- orthorhombic titanium disilicide (TiSi2) in Cmcm, bromine diffusing interstitially, at the energy minimum Br displaces one Si atom and sits on its lattice site: r2SCAN+rVV10 on rescaled r2SCAN geometries (remark: not checked against measurements; the lowest interstitial has a host atom off its site, which may take a high barrier to reach; the small cell strains the saddle, raising its energy; one hop wasn't confirmed by a DFT saddle, so a barrier may be higher; a lower path may have been missed; reaching this path from the most stable site may cost more) diffusion barrier in the (010) plane without zero-point correction 1.59 eV, diffusion barrier in the (010) plane with r2SCAN zero-point correction 1.58 eV
- gas-phase ion-pair formation e⁻ + Y(NH2)(OEt)2 → Y(OEt)2⁺ + NH2⁻ + e⁻: ωB97M-V//ωB97X-D3(BJ) (remark: not checked against measurements) minimum energy thermochemically required for the reaction at 0 K 8.77 eV
- InGaZnO4:V (R3m, 11.1% substitution on the Ga site, [V] = 1.4×10²¹ cm⁻³), crystal with separate Ga and Zn layers, neutral dopants in a periodic supercell, undoped r2SCAN lattice parameters, Cs site symmetry, without SOC: TASK on r2SCAN geometries (remark: not checked against measurements; another form is close in energy, and other methods may prefer it) average energy above EV of the second-lowest majority-spin V d-derived level in the CB 5.54 eV, bottom of the second-lowest majority-spin V d level in the conduction band above the valence band edge 5.24 eV, top of the second-lowest majority-spin V d level in the conduction band above the valence band edge 6.11 eV, filling of the second-lowest majority-spin V d level in the conduction band 0.0 %, V site projection of the second-lowest spin-majority V d-derived conduction-band state 47 %
- zincblende indium phosphide in F-43m, fluorine substitutional on phosphorus, charge state 0, optimized geometry with off-center F, similar to an interstitial-vacancy complex: r2SCAN + T-matrix (remark: not checked against measurements; rough, as an atom is too loosely held to be harmonic) ν_res, lowest resonant scattering frequency of phonons, sharp or broad, from phase shifts 1.3 THz
- the reaction SiCl3OC(CH3)(CHC(CH3)(O))* → acac* + SiCl3* on Co/Si-terminated CoSi2(110), acac: acetylacetonate: harmonic transition-state theory on rev-vdW-DF2 (remark: this method missed its lab check on barriers; a lower, chelated state may have been missed; only an estimate, as no saddle converged) log10(k1/s⁻¹), forward step, T = 200 °C 6.9, log10(k1/s⁻¹), forward step, T = 300 °C 7.8, log10(k1/s⁻¹), forward step, T = 400 °C 8.5
- trigonal diniobium nitride (Nb2N) in P-31m, Cl bound to the Nb vacancy: RPBE on rescaled r2SCAN geometries (remark: not checked against measurements; the lowest interstitial has a host atom off its site, which may take a high barrier to reach; in the undisturbed crystal it would dissolve less, bind to vacancies more strongly and perhaps move faster) log₁₀ cv for 50% Cl trapping at 100 °C (cv in vacancies per host atom) -49.3, log₁₀ cv for 50% Cl trapping at 400 °C (cv in vacancies per host atom) -27.5, log₁₀ cv for 50% Cl trapping at 800 °C (cv in vacancies per host atom) -17.4
- amorphous Si3N4 with 4.3 NH2/nm² and 4.3 NH/nm², band of the symmetric N-H stretch of weakly hydrogen-bonded NH2 bonded to Hf and Si (mixed with the symmetric N-H stretch of weakly hydrogen-bonded NH2 bonded to Si; one mode per cell) at the reacting site after the step N-H* + HfCl4 → N-HfCl3* + HCl, 1.2 nm² surface cell: r2SCAN+rVV10 (remark: such values missed their lab check in r2SCAN+rVV10; one small patch, and a learned potential made the glass; the product may have lower forms) ν̃_harm 3452 1/cm, ν̃_harm with H replaced by ²H 2496 1/cm
- the product complex of the gas-phase ligand exchange IrCl3 + AlI3 → IrCl2I + AlClI2, triplet: ωB97X-D3(BJ) entropy difference ΔS vs. free reactants (298 K, 1 bar) -183.5 J/(mol K), additional inter-reactant Ir–Al bond distance 2.75 angstrom, Ir-Al MBO (additional reactant–reactant bond) 0.19, Ir–I bond length for the shorter additional bond between the two reactants 2.68 angstrom, MBO(Ir–I) for the shorter additional inter-reactant bond 0.52, r(Ir-I) for the longer additional inter-reactant bond 2.79 angstrom
- rocksalt-structured SrO/BaO superlattice with (111) interfaces, 3:1 cation layers per repeat, no external stress: r2SCAN+rVV10 (remark: not checked against measurements) excess energy relative to 0.75 rock-salt SrO and 0.25 rock-salt BaO 33.1 meV per formula unit
- theta-Al2O3 in C2/m, N on O's site next to interstitial H, charge +1, spin 1/2, on the O site with 3 Al at a mean 1.79 Å, about C1 symmetry, nucleus: Al with 3 O at 1.72 to 1.85 Å and 1 N at 1.82 Å, 1.82 Å from the atom with the most spin: PBEsol on HSE06 geometries (remark: this charge is never the stable one; the isotropic part lacks core polarization) ²⁷Al isotropic hyperfine coupling constant -33.8 MHz, b(²⁷Al) = (A∥ − A_iso)/2 -1.01 MHz
- cubic vanadium (V) in Im-3m, fluorine diffusing interstitially: r2SCAN+rVV10 on rescaled r2SCAN geometries (remark: not checked against measurements; run without spin, though r2SCAN would give the crystal moments) migration barrier for 3D diffusion without ZPE correction 0.71 eV, 3D diffusion barrier with r2SCAN zero-point correction 0.71 eV
- individual nickel adatom on the surface of monolayer 1T-SnS2: r2SCAN+rVV10 (remark: this method missed its lab check on barriers; may depend on the cell and k-mesh) lowest hopping diffusion barrier 1.612 eV